ZrHfSr2O6 in I4/m
functional: rSCAN
remark: doubtful: it includes the strain energy of another functional's geometry
ΔE_mix vs. I4/mcm SrZrO3 and I4/mcm SrHfO3: 0.192 meV per atom